DFT results

formula  case  method  Bader effective charge of nitrogen in the ground state [e]  atoms-in-molecules (AIM) charge on N with the core vacancy present and its charge counted [e]  increase in the adsorbate's Bader electron population with the core hole (an overestimate of the charge transfer)
(101) surface of α-cristobalite SiO2 with a single-silanol density of 4.9 nm⁻²  N atom (in a molecule with no bond to the surface; bonded to 2 H and C; accepting an H bond from O, donating an H bond to O) of intact adsorbed aniline, surface coverage 0.61 nm⁻²  r²SCAN on r²SCAN+rVV10 geometries  -1.27  -1.25  0.09